amorphous InGaZnO_x (In/Ga/Zn molar ratio 2/1/3), Zn atom (bonded to 4 O; 2.14 Å from the defect) at an O vacancy holding one H (charge +1; as H on metal; the missing O was bonded to 1 Ga and 2 Zn; nearest metals Ga at 1.8 Å, Zn at 1.9 Å, Zn at 2.1 Å, Zn at 2.9 Å and Ga at 3.3 Å) by r²SCAN (remark: such values missed their lab check; a learned potential made the glass) -> QCC C_Q for Zn-67 16.7 MHz, EFG asymmetry parameter η 0.15
a 6-atom Re cluster on Mo(110), unreacted with the surface by r²SCAN+rVV10 (remark: this method missed its lab check) -> heaped or upright form energy, taken relative to the flat-lying form 1.08 eV
elementary step CH3NC(CH3)NCH* + * → CH3NC(CH3)N* + CH* on Al-terminated NiAl(100) by optB88-vdW//rev-vdW-DF2 (remark: the same calculation in rev-vdW-DF2 missed its lab check) -> activation energy from the adsorbed reactant 0.58 eV
(0001) LaF3, ligand transfer F* + B(OCH3)3 → OCH3* + BF(OCH3)2, which hands OCH3 to a top La atom (originally bonded to 9 F), 1.33 nm^2 surface supercell by HSE06-D3(BJ)//r²SCAN+rVV10 (remark: not checked against measurements) -> adsorption energy of the unreacted molecule (negative = exothermic) -1.23 eV, ΔE from separated reactants to adsorbed products, prior to desorption -0.85 eV
RP Ba4Zr3O10, (001) film at 0% in-plane biaxial strain, SG Cmce, lattice vectors along the undistorted RP cell, a ≤ b by DFT-LDA (remark: not checked against measurements; its symmetry isn't settled) -> lattice parameter a 4.150 Å, length of lattice vector b 4.150 Å, unit-cell dimension c 29.733 Å, V_cell/Z 256.08 Å3, average cation–anion–cation bond angle between linked octahedra 173.1 deg
β-Si3N4(0001) with 6.0 NH2 and 6.0 NH per nm², following addition of 2.7 HCl per nm², one impact of a neutral 25 eV Ar atom, incident along the normal, aimed at a point 0.1 Å from the highest Si atom, on a line that passes 1.66 Å from H 4.3 Å above the top and 1.73 Å from N 3.3 Å above the top, slab at 0 K, at the moment of the greatest force on the projectile by r²SCAN molecular dynamics (remark: the total energy wasn't well conserved; one trajectory, not a mean) -> projectile KE 11.08 eV
pristine (-111) facet of m-ZrO2, surface O atom (bonded to 2 Zr, and to Si of the adsorbate; level with the adsorbate-free surface's top heavy atom) beside intact adsorbed Si2H6, adsorbed at a surface density of 0.75 × 10¹⁴ per cm² by HSE06 ΔSCF on r²SCAN+rVV10 geometries (remark: its lab check passed, but had no case like this; at best metastable, as a reacted form is lower) -> O 1s binding energy (referenced to the vacuum level of the adsorbate-free surface, calibrated to one measured line) 535.11 eV, XPS chemical shift of O 1s from the substrate component -0.07 eV
abstraction reaction CH3 + Ir(Me-amd)(CO)2 → CH4 + Ir(CH3NC(CH2)NCH3)(CO)2 (gas phase), Me-amd: N,N'-dimethylacetamidinate by PW6B95-D3(BJ)//ωB97X-D3(BJ) (remark: the same calculation in ωB97M-V missed its lab check on activation energies) -> enthalpy barrier at 298 K with respect to the free reactants on the doublet potential energy surface 29.5 kJ/mol
amorphous In-Ga oxide (In:Ga = 1:2), mean spectrum of 8 random O atoms, defect-free, quenched sample 5, 1 eV broadening, energy scale calibrated to ZnO's measured peak by LAK with a full core hole on r²SCAN geometries (remark: not checked against measurements; a learned potential made the glass) -> O K-edge XAS cross section at the maximum of the sole peak 0.98 Mb
vitreous LaAlO3, reaction Al-O + CH3OH → Al-OCH3 + H-O of one molecule with one Al-O bond, at a representative 1.81 Å Al–O bond, attacked Al coordinated by 4 O, leaving O by 2 Al and 2 La at 94°, 97° and 158° to the bond by rev-vdW-DF2 on r²SCAN+rVV10 geometries (remark: not checked against measurements; a learned potential made the glass; other bonds change too; the search is unsure in glasses with a metal) -> E(pre-reaction complex) − E(empty glass) − E(free molecule) 2.11 eV
monoclinic hafnium(IV) oxide (P21/c, no. 14), Rh-on-Hf substitution, charge 0, spin 1/2, about C1 symmetry, nucleus: O with 3 Hf at 2.08 to 2.13 Å, 2.67 Å from the atom with the most spin by HSE -> PAW-sphere p spin population of the atom 0.052 electrons
interstitial P in amorphous Ir45Ta55, relaxed from the largest voids, site-averaged by PBEsol on r²SCAN geometries (remark: the same calculation in r2SCAN missed its lab check; a learned potential made the glass; single hops understate the barrier to diffusion) -> single-hop diffusion barrier, easiest hop 1.02 eV